DFT results

[B3LYP-D4/C-PCM] Si-Ge oxidation reaction of SiH3-GeH3 (a molecular model of SiGe) with aqueous peroxyacetic acid, oxidation in a single elementary step, 1 molar etchant, 3 more waters included explicitly (remark: this method missed its lab check; ωB97M-V's barriers for Ge and SiGe are far above those from measured etch rates): free energy difference at 25 °C between the two points that fix the ωB97M-V barrier (upper minus lower) = 103.0 kJ/mol